Calculated properties

| Crystal | Symmetry | Case | Method | Remark | E_surf [J/m²] |
|---|---|---|---|---|---|
| KCdP | P63/mmc | (11-22) surface | r²SCAN | - | 0.5 |
| Ti5Fe2Ru8Sn2Si3 | R-3m | (0001) surface | r²SCAN+rVV10 | - | 2.4 |
| chalcopyrite CuGaS2 | I-42d | (101) surface | r²SCAN+rVV10 | - | 0.8 |
| orthorhombic Hg₂In₃S₁₂ScSn₂ | Imm2, orthorhombic | (112) slab | r²SCAN+rVV10 | - | 0.5 |
| P2O3 | P21 | (104) surface | r²SCAN+rVV10 | - | 0.8 |
| orthorhombic B₃Co₂NiTaW₂ | Amm2, orthorhombic | (010) slab | r²SCAN | - | 3.2 |
| orthorhombic Ge₂ScSe₆V | F222, orthorhombic | (001) slab | r²SCAN+rVV10 | - | 0.4 |
| Ni3PtGe4 | Pm | (101) surface, no spin | r²SCAN | - | 1.4 |
| cubic Ba₄Ge₁₉Zn₄ | I4̄3m, cubic | (321) slab | r²SCAN | may be polar | 0.9 |
| orthorhombic BeCdO₂ | Pna2₁, orthorhombic | (110) slab | r²SCAN | - | 1.1 |
| SrAuAl | P-6m2 | (0001) surface | r²SCAN | - | 0.8 |
| trigonal HNOW | P3m1, trigonal | (011̄3) slab | r²SCAN+rVV10 | may be polar | 1.9 |
| monoclinic C₄Nb₃Ta₂ | C2/m, monoclinic | (201) slab | r²SCAN | - | 2.2 |
| π-stannous selenide | P2₁3, cubic | (110) slab | r²SCAN+rVV10 | - | 0.4 |
| CdAl3PbAs5 | P1 | (001) surface | r²SCAN | - | 0.7 |
| hexagonal AlNbO₃ | P6̄m2, hexagonal | (101̄3) slab | r²SCAN | may be polar | 1.9 |
| monoclinic AlFGa₁₆O₃₉Sn₇ | Pm, monoclinic | (101) slab | r²SCAN | - | 1.0 |
| rhombohedral MgPt₃ | R3̄m, rhombohedral | (022̄1) slab | r²SCAN+rVV10 | - | 1.5 |
| tetragonal CaCu₂Ga₂ | I4/mmm, tetragonal | (105) slab | r²SCAN | - | 1.0 |
| hexagonal Ba₄Eu₄O₁₅PtZn₃ | P6₃mc, hexagonal | (101̄0) slab | r²SCAN | - | 1.3 |
| rhombohedral AsS₃ | R3̄c, rhombohedral | (0001) slab | r²SCAN+rVV10 | - | 0.1 |
| cubic InMgNiPd | F4̄3m, cubic | (221) slab, no spin | r²SCAN | - | 1.3 |
| hexagonal trisodium arsenide (Na₃As) | P6₃/mmc, hexagonal | (213̄0) slab | r²SCAN+rVV10 | - | 0.5 |
| cubic ReW₃Zr₂ | P4₃32, cubic | (211) slab | r²SCAN | - | 3.2 |
| tetragonal Al₄GaN₅ | I4̄, tetragonal | (312) slab | r²SCAN | - | 2.4 |
| IrSiP | Pmn21 | (100) surface | r²SCAN | - | 1.8 |
| monoclinic AgO₁₂Pd₇ | P2/m, monoclinic | (112̄) slab | r²SCAN | - | 1.3 |
| CoGa2Al | Cmcm | (001) surface | r²SCAN | - | 1.4 |
| monoclinic Cr₇GaN₃₂TaZn₂₃ | Cm, monoclinic | (001) slab, no spin | r²SCAN | - | 1.1 |
| BaNiGaO | P4/nmm | (111) surface, no spin | r²SCAN | - | 1.0 |
| cubic Ba₂F₁₈Na₃Th₃ | Im3̄m, cubic | (211) slab | r²SCAN | perhaps lowered by a distortion | 0.6 |
| hexagonal NbRbSSe | P6₃mc, hexagonal | (112̄2) slab | r²SCAN+rVV10 | - | 0.8 |